First-principles data

With r²SCAN+D3(BJ), we obtain for HfSeTe [#164] an E<sub>f</sub> of -1.3 eV atom⁻¹. With DFT-PBEsol, we obtain for Mn<sub>2</sub>Al<sub>4</sub>GaGe [#164] (2 + 2 superlattice) an E<sub>f</sub> of -0.2 eV atom⁻¹. With r²SCAN+D3(BJ), we obtain for ZrSnS<sub>4</sub> [#12] an E<sub>f</sub> of -1.2 eV atom⁻¹. Calculations on Sr<sub>3</sub>CaCuAgSb<sub>2</sub> [#25] (1 + 1 superlattice) with hybrid DFT (HSE06) yield an E<sub>f</sub> of -0.7 eV atom⁻¹.